Computed values

HSE06 run on NiAl [R-3m] finished: calculated band gap = 0.00 eV; vs measured: NiAl (CsCl structure, Pm-3m): band gap = 0 eV (metallic, no gap)
evGW0@r2SCAN run on Ge1 Li1 Na1 O6 Te1 [#146], (0001) biaxial strain, ε = -1% finished: calculated band gap = 6.81 eV
evGW@r2SCAN run on K3AlF6 [I4/m] finished: calculated band gap = 11.90 eV
HSE06 run on Al1 Au1 Cu1 In1 Te4 [#82], (110) biaxial strain, ε = +0.8% finished: calculated band gap = 0.72 eV